Computed values

crystal; system; functional; remark; result
gaseous MnCp(CO)(CNMe); name: carbonyl(cyclopentadienyl)(methyl isocyanide)manganese; ωB97X-D3(BJ); a ground state's spin is unsure; "shortest Mn-C distance (center to ligand) 1.795 Å; longest Mn-C distance (center to ligand) 2.202 Å; C-Mn-C angle 99 degrees; smallest C-Mn-Cp angle 127 degrees; largest C-Mn-Cp angle 133 degrees"
gaseous Mn(EtCp)(OH); name: (ethylcyclopentadienyl)(hydroxo)manganese; ωB97X-D3(BJ); -; "shortest Mn-C distance (center to ligand) 2.344 Å; longest Mn-C distance (center to ligand) 2.371 Å; Mn-O distance 1.849 Å; EtCp-Mn-O angle 170 degrees"